Simulation summary

| Crystal | Space group | System | Method | Remark | Result | observed |
|---|---|---|---|---|---|---|
| ordered Cd₀.₂₅Zn₀.₇₅Se₀.₇₅Te₀.₂₅ | R3m | Ga replacing Cd, 1 of 4 replaced | r2SCAN meta-GGA | - | a 8.369 angstrom; length of lattice vector c 10.11 angstrom; average distance from the dopant site to its 4 nearest neighbors 2.589 angstrom; relative change in volume per atom -0.277 % | - |
| O₆Ta₃W | R3 | Nb replacing Ta (site 3 of 3), 1 of 12 replaced | r²SCAN+D3(BJ) | doubtful: the cells may differ in a second way, such as a distortion that only some of them made, so their differences needn't come from the stated change | mean density of states in a window of roughly ±0.4 eV centred on E_F 0.280 states/eV per atom | - |
| K₂Sn₃Te₅ | C2/m | - | DFT (PBEsol) | - | Hill shear modulus 8.87 GPa; Hill-averaged Young's modulus 23.11 GPa; Poisson's ratio (Hill) 0.303; longitudinal sound velocity v_l (polycrystalline) 2.510 km s⁻¹; shear sound speed (polycrystalline) 1.334 km s⁻¹; Θ_D (elastic) 134.8 K | - |
| AgAlScZn | F4̄3m | - | DFT (PBEsol) | - | single-crystal elastic constant C44 62.28 GPa; Poisson's ratio (Hill) 0.334; longitudinal sound velocity v_l (polycrystalline) 4.957 km s⁻¹; shear sound speed (polycrystalline) 2.477 km s⁻¹; Θ_D (elastic) 324.5 K | - |
| InPt₇ | Fm3̄m | Hg replacing In, 1 of 4 replaced | PET-OMAD-S (machine-learned potential) | - | energy of substitution 1.40 eV | - |
| Sn₅SrTe₆ | C2/m | Al replacing Sn (site 3 of 3), 1 of 15 replaced | r2SCAN meta-GGA | doubtful: the cells may differ in a second way, such as a distortion that only some of them made, so their differences needn't come from the stated change | calculated width of the largest electronic gap close to E_F 0.243 eV | - |
| Ni4Cu4AlIn5 | Amm2 | - | r²SCAN+rVV10 | - | mean density of states in a window of roughly ±0.4 eV centred on E_F 0.378 states/eV per atom | - |
| Cu₂S₃Sn | Cmc2₁ | - | PET-MAD-S 1.6 (machine-learned potential) | - | formation enthalpy -0.44 eV atom⁻¹ | Cu2S3Sn (phase not stated): formation enthalpy -263.79 kJ/mol, or -0.45567 eV/atom (298 K, from measured reaction enthalpy plus reference data) |
| Ni3Te2Se4 | C2/m | (110) surface, 10.8 Å film | r²SCAN+rVV10 | doubtful: it includes the strain energy of another functional's geometry | surface energy per unit area 0.95 J/m² | - |
| OSn | Pca2₁ | two-dimensional crystal, layer count 2 | vdW-DF | - | electron effective mass 0.71 mₑ | - |
| AgAu₃ | P6̄m2 | - | DFT (PBEsol) | - | cell volume per atom 16.9 A^3/atom | - |
| SnGe11 | C222 | neutral Ge interstitial, 24-atom cell | vdW-DF3-opt2 | - | mean density of states in a window of roughly ±0.4 eV centred on E_F 0.279 states/eV per atom | - |
| Ag₂Ba₂S₂Se | C2/m | - | DFT (PBEsol) | - | formation enthalpy -1.22 eV atom⁻¹ | - |
| NbSe2 | P63/mmc | Zn substituting for Nb (site 1 of 2), 1 in 12 | MACE-MPA-0 (machine-learned potential) | doubtful: it includes the strain energy of another functional's geometry | energy of substitution 2.27 eV | - |
| Hf2AgZn2 | P4/mbm | neutral Ag vacancy, 30-atom cell, from the pure elements | r²SCAN+SOC | doubtful: it includes the strain energy of another functional's geometry | formation enthalpy 2.22 eV | - |
| LuNaOS | Fdd2 | - | B1WC | doubtful: the cell's symmetry or starting geometry may have kept it from a lower structure | calculated band-gap energy 3.68 eV | - |
| InGa4P4Sb | Imm2 | neutral Ga vacancy (next to 3 P and 1 Sb), 30-atom cell, from the pure elements | DFT-LDA | doubtful: it includes the strain energy of another functional's geometry | formation enthalpy 1.78 eV | - |
| Au₂Mg₄Ni | R3̄m | - | DFT (PBEsol) | - | mean density of states in a window of roughly ±0.2 eV centred on E_F 0.368 states/eV per atom; Hill shear modulus 29.77 GPa; Hill-averaged Young's modulus 79.15 GPa; single-crystal elastic constant C11 120.6 GPa; single-crystal elastic constant C12 64.22 GPa; single-crystal elastic constant C13 52.25 GPa | - |
| As₂CoRhSr | I4̄m2 | - | r2SCAN meta-GGA | - | calculated band-gap energy 0.00 eV | - |
| Cr₂N₅TiW₂ | P3m1 | neutral W vacancy defect (site 1 of 2), simulation box of 40 atoms | DFT (PBEsol) | doubtful | mean density of states in a window of roughly ±0.4 eV centred on E_F 0.612 states/eV per atom; near-E_F spin polarization 7.32 %; net magnetic moment of the simulation cell (spin only) 0.854 μB; largest atomic spin magnetic moment 1.601 μB | - |
| (100) Cl₅NiRb₂ surface | I4mm | 7.0 Å slab | DFT-LDA | - | net spin moment 0.12 μ_B/atom | - |
| (101) CuHfTi surface | P4/mmm | 11.7 Å slab | PET-MAD-S 1.6 (machine-learned potential) | - | surface energy per unit area 2.40 J/m² | - |
| Hf₄InSn | P4/mcc | Ta replacing Hf, 1 of 16 replaced | r2SCAN meta-GGA | - | a 6.897 angstrom; length of lattice vector c 5.540 angstrom; average distance from the dopant site to its 5 nearest neighbors 2.914 angstrom; relative change in volume per atom -1.000 % | - |
| In2Sb2S3Te3 | R3m | P substituting for S (site 3 of 3), 1 in 12 | rVV10 | - | energy of substitution 1.63 eV | - |